When a B atom (in BCl2; bonded to 2 Cl, and to N and Ti of the surface) of the adsorbed product of the step BCl3 → BCl2* + Cl* on clean (100)-oriented TiN surface (0.86 nm⁻² coverage) is calculated with RPBE ΔSCF on r2SCAN+rVV10 geometries (remark: not checked against measurements; the product may have lower forms), the shift in B 1s core ionisation energy (binding energy plus adsorbate-free surface work function) relative to boron attached to 3 Cl in BCl3 gas is -6.64 eV. When the B–vacancy complex (BMg–VO) in magnesium oxide (MgO) (charge +3, atom: B with 3 O at 1.40 to 1.41 Å and 3 Mg at 2.45 to 2.46 Å, part of the defect) is calculated with HSE06 ΔSCF on r2SCAN geometries (remark: such values missed their lab check, which had only other elements), the B 1s XPS chemical shift vs. B on the Mg site (q = +1) is 0.62 eV.